Computed values

When Al$_3$RuTi$_2$ in I$\bar{4}$m2, no. 119 (+2.4% biaxial strain in the (001) plane, other dimensions held) is calculated with r2SCAN meta-GGA, the density of states within about 0.4 eV of the Fermi level is 0.490 states/eV per atom.
When Hf2GeSiTe2 in P-4m2 is calculated with DFT (PBEsol) (remark: doubtful), the lattice constant c is 9.281 Å.